PET-MAD-S 1.6 (machine-learned potential) run on ordered Zr0.5Ti0.5VSi2 in Pmmm, orthorhombic finished: bulk modulus B = 135 GPa
PET-OMAD-S (machine-learned potential) run on HgBe2SeTe2 in I-4m2, tetragonal finished: bulk modulus B = 57 GPa
SevenNet-l3i5 (machine-learned potential) run on PtRuGeSi in Pm, monoclinic finished: bulk modulus B = 169 GPa
PET-OMat-S (machine-learned potential) run on ZrSiGe2 in Amm2, orthorhombic finished: bulk modulus B = 84 GPa
PET-MAD-S 1.6 (machine-learned potential) run on Ru4Ge3Si in R3 finished: bulk modulus B = 155 GPa
DFT (PBEsol) run on RhCu in Pm-3m, cubic finished: bulk modulus B = 216 GPa
DFT (PBE) run on Sn3N4 in I-43d finished: bulk modulus B = 81 GPa [experiment: Sn3N4 (γ, spinel, Fd-3m): bulk modulus = 149 GPa (equation of state)]
MACE-MPA-0 (machine-learned potential) run on ordered In0.5Al0.5P0.5Sb0.5 in P3m1, trigonal finished: bulk modulus B = 59 GPa
SevenNet-l3i5 (machine-learned potential) run on Ta5Al2C3 in R-3m, rhombohedral finished: bulk modulus B = 194 GPa
PET-OMat-S (machine-learned potential) run on Ti2MoGeSi5 in Cm finished: bulk modulus B = 141 GPa
SevenNet-0 (machine-learned potential) run on HfNbIr2O8 in C2/m, monoclinic finished: bulk modulus B = 206 GPa
PET-OMat-S+D3(BJ) (machine-learned potential) run on CdHgZnSe3 in P3m1, trigonal finished: bulk modulus B = 51 GPa
PBE+D3(BJ) run on aluminum antimonide (AlSb) in F-43m, cubic finished: bulk modulus B = 55 GPa [experiment: bulk modulus = 58 GPa (zincblende)]
DFT (PBEsol) run on InAl2Sb3 in P3m1, trigonal finished: bulk modulus B = 50 GPa
DFT (PBEsol) run on cadmium selenide (CdSe) in Fm-3m, cubic finished: bulk modulus B = 73 GPa [experiment: bulk modulus = 74 GPa (6-coordinate, high-pressure phase)]
DFT (PBE) run on LaLuGa2O6 in P4/mmm, tetragonal finished: bulk modulus B = 181 GPa